the reaction MoO2Br2* + Al* → MoO2Br* + AlBr* on Mo(110) by RPBE//rev-vdW-DF2 (remark: close to its periodic image, so may depend on the cell's size) => activation barrier from the separately adsorbed reactants 0.96 eV
reaction Ir(EtCp)(CO)2* + H* → Ir(CO)2* + EtCpH* on Ir(111), EtCpH: 1-ethylcyclopentadiene by optB88-vdW//rev-vdW-DF2 (remark: the same calculation in rev-vdW-DF2 missed its lab check; the saddle is only one stage's, and another may be higher; DFT didn't follow the whole path) => activation barrier from the separately adsorbed reactants 1.50 eV
the reaction Ru(CH2CHCH2)2* + O* → Ru(CH2CHCH2)(CH2CCH2)* + OH* on Ru(0001) by optB88-vdW//rev-vdW-DF2 (remark: the same calculation in rev-vdW-DF2 missed its lab check; the barrier may be far too high, as the path may not begin at the reactant's lowest pose) => activation barrier from the separately adsorbed reactants 1.90 eV
the reaction acac* + H2O2* → Hacac* + OOH* on Rh(111), Hacac: acetylacetone (enol), acac: acetylacetonate by optB88-vdW//rev-vdW-DF2 (remark: the same calculation in rev-vdW-DF2 missed its lab check; the path may rise further; only an estimate, as no saddle converged; the top lies below the separated reactants or products) => activation barrier from the separately adsorbed reactants -0.06 eV
the reaction Ti(CH3CH(CH3)O)4* + H* → Ti(CH3CH(CH3)O)3* + CH3CH(CH3)OH* on Si-terminated C49-TiSi2(021) (axes a < c < b) by RPBE//rev-vdW-DF2 (remark: the saddle is only one stage's, and another may be higher; a lower path, on which other bonds change too, may exist; DFT didn't follow the whole path) => activation barrier from the separately adsorbed reactants 2.06 eV